[DFT (PBE)] manganese bismuth (MnBi), (10-10) slab, ≈11-Å-thick layer: density of states within about 0.2 eV of the Fermi energy = 0.506 states/eV per atom, spin polarization near the Fermi level = -4.58 %, maximum site-projected spin moment = 3.649 Bohr magnetons
[DFT-LDA] In5AlSb6 in Pm: cell parameter a = 7.819 angstrom, b-axis lattice constant = 4.550 angstrom, lattice constant c = 11.09 angstrom, crystallographic density Dx = 5.604 g/cm³, mean nearest-neighbour (NN) spacing = 2.749 angstrom, β (conventional cell) = 90.10 degrees